Computed values

- wolframite-type NbInO₄, Cl atom occupying an O lattice site, 4g (0.24, 0.12, 0.6), in the defect's most favourable growth limit: r2SCAN with HSE06 band edges charge-state +1 formation energy (E_F at the VB maximum) -1.64 eV
- Al2(CN2)3 (R-3c), Co on Al's site, in equilibrium with the phases into which the crystal would decompose: r2SCAN with HSE06 band edges charge-state +2 formation energy (E_F at the VB maximum) 0.10 eV, charge-state +1 formation energy (E_F at the VB maximum) 0.00 eV
- monoclinic Mo₂ZnO₇ (P2₁), Nb atom occupying a Mo lattice site, 2a site at x = 0.39, y = 0.62, z = 0.34, growth conditions giving the lowest defect formation energy: r2SCAN with HSE06 band edges (remark: further charges may be stable) charge-state 0 formation energy (E_F at the VB maximum) 2.30 eV, charge-state -1 formation energy (E_F at the VB maximum) 4.04 eV
- monoclinic NbSr₂N₃ (C2/c), vanadium atom occupying a Nb lattice site, optimal growth conditions for forming the defect: r2SCAN with HSE06 band edges charge-state +1 formation energy (E_F at the VB maximum) -0.03 eV, charge-state 0 formation energy (E_F at the VB maximum) 0.18 eV, charge-state -1 formation energy (E_F at the VB maximum) 3.24 eV, charge-state -2 formation energy (E_F at the VB maximum) 7.16 eV
- orthorhombic AuBaSF (Cmme), S antisite on the F site, optimal growth conditions for forming the defect: r2SCAN with HSE06 band edges charge-state 0 formation energy (E_F at the VB maximum) 2.05 eV, charge-state -1 formation energy (E_F at the VB maximum) 2.12 eV
- Rb2NaAl6F21 (C2), V on Al's site, site 4c at 0.19 0.22 0.31, in the growth that favours it most: r2SCAN with HSE06 band edges (remark: By its imaginary polar vibration the perfect crystal would distort at 0 K, and these numbers are for the undistorted form) charge-state +2 formation energy (E_F at the VB maximum) -5.07 eV, charge-state +1 formation energy (E_F at the VB maximum) -3.62 eV, charge-state 0 formation energy (E_F at the VB maximum) 0.22 eV, charge-state -1 formation energy (E_F at the VB maximum) 7.11 eV
- BaPd(SO4)2 (C2/m), La on Ba's site, in the growth that favours it most: r2SCAN with HSE06 band edges (remark: further charges may be stable) charge-state +1 formation energy (E_F at the VB maximum) -0.83 eV, charge-state 0 formation energy (E_F at the VB maximum) 1.25 eV
- R-Nb₂O₅, W atom occupying a Nb lattice site, optimal growth conditions for forming the defect: r2SCAN with HSE06 band edges (remark: further charges may be stable) charge-state +1 formation energy (E_F at the VB maximum) -2.38 eV, charge-state 0 formation energy (E_F at the VB maximum) 0.80 eV, charge-state -1 formation energy (E_F at the VB maximum) 5.07 eV
- orthorhombic RbMoO₆I (Pna2₁), native O interstitial, atomic chemical potentials pinned by the products of host decomposition: r2SCAN with HSE06 band edges charge-state +1 formation energy (E_F at the VB maximum) -0.22 eV
- orthorhombic Ba₂OSe (Pmn2₁), O antisite on the Se site, optimal growth conditions for forming the defect: r2SCAN+rVV10 with HSE06 band edges charge-state +1 formation energy (E_F at the VB maximum) -0.04 eV, charge-state 0 formation energy (E_F at the VB maximum) 0.39 eV
- fergusonite NbLaO₄ (C2/c), Nb antisite on the La site, optimal growth conditions for forming the defect: r2SCAN with HSE06 band edges charge-state +3 formation energy (E_F at the VB maximum) -4.92 eV, charge-state +2 formation energy (E_F at the VB maximum) -5.25 eV, charge-state +1 formation energy (E_F at the VB maximum) -1.85 eV, charge-state 0 formation energy (E_F at the VB maximum) 2.10 eV, charge-state -1 formation energy (E_F at the VB maximum) 6.66 eV
- WOBr4 (I4), S on Br's site, in equilibrium with the phases into which the crystal would decompose: r2SCAN+rVV10 with HSE06 band edges charge-state 0 formation energy (E_F at the VB maximum) 1.78 eV
- cubic In₇GeIrO₈ (F-43m), Cl atom occupying an O lattice site, 16e site at (0.88, 0.88, 0.88), most favorable growth conditions for the defect: r2SCAN with HSE06 band edges (remark: further charges may be stable) charge-state +1 formation energy (E_F at the VB maximum) -0.42 eV, charge-state 0 formation energy (E_F at the VB maximum) 0.95 eV
- 3C-SiC (F-43m), Mn atom occupying a Si lattice site, optimal growth conditions for forming the defect: r2SCAN with HSE06 band edges charge-state +1 formation energy (E_F at the VB maximum) 1.11 eV
- monoclinic NH₄ScAs₂O₇ (P2₁/c), S atom occupying a N lattice site, atomic chemical potentials pinned by the products of host decomposition: r2SCAN with HSE06 band edges (remark: The perfect crystal gains by a distortion that a defect or a carrier set off in another calculation, so it is probably unstable at 0 K, and these numbers are for the undistorted form) charge-state +1 formation energy (E_F at the VB maximum) -0.34 eV
- bronze-phase TiO₂, Al atom occupying a Ti lattice site, 4i, frac. coords. 0.19 0 0.78, growth conditions minimizing the defect's E_form: r2SCAN with HSE06 band edges (remark: further charges may be stable) charge-state 0 formation energy (E_F at the VB maximum) 1.85 eV
- rock-salt BaO (Fm-3m), F on O's site, in the growth that favours it most: r2SCAN with HSE06 band edges (remark: further charges may be stable) charge-state 0 formation energy (E_F at the VB maximum) 0.23 eV
- CaZn3O4 (Cm), Ni on Zn's site, site 2a at 0.24 0 0.89, in the growth that favours it most: r2SCAN with HSE06 band edges (remark: further charges may be stable) charge-state +2 formation energy (E_F at the VB maximum) -0.07 eV
- SrSnSi3O9 (P-6c2), Gd on Sr's site, in the growth that favours it most: r2SCAN with HSE06 band edges charge-state +1 formation energy (E_F at the VB maximum) -2.20 eV, charge-state -1 formation energy (E_F at the VB maximum) 6.95 eV
- Ge8Se7S (P-1), Gd on Ge's site, site 2i at 0.33 0.73 0.63, in the growth that favours it most: r2SCAN+rVV10 with HSE06 band edges (remark: further charges may be stable) charge-state +1 formation energy (E_F at the VB maximum) 0.66 eV, charge-state 0 formation energy (E_F at the VB maximum) 2.06 eV
- In6MoO12 (R-3), interstitial O, in the growth that favours it most: r2SCAN with HSE06 band edges charge-state +1 formation energy (E_F at the VB maximum) 0.94 eV
- triclinic NbLi₄KO₅ (P-1), Ti atom occupying a Nb lattice site, optimal growth conditions for forming the defect: r2SCAN with HSE06 band edges charge-state +2 formation energy (E_F at the VB maximum) 0.31 eV, charge-state 0 formation energy (E_F at the VB maximum) 1.42 eV, charge-state -1 formation energy (E_F at the VB maximum) 2.79 eV